formula & system & theory & remark & core-hole screening contribution to the O 1s BE shift relative to the substrate signal [eV] \\
\hline
hydroxylated w-ZnO(0001) with a bridging OH coverage of 5.6 nm⁻² & surface O atom (bonded to H and 2 Zn; 0.1 Å above the adsorbate-free surface's top heavy atom; one of 2 alike) beside the adsorbed product of the step O-H* + Sn(tBu)(NMe2)3 → O-Sn(tBu)(NMe2)2* + HNMe2, θ = 0.92 nm⁻² & r2SCAN ΔSCF on r2SCAN+rVV10 geometries & its lab check passed, but had no case like this; the slab has an unscreened polarization field; the product may have lower forms & 0.93 \\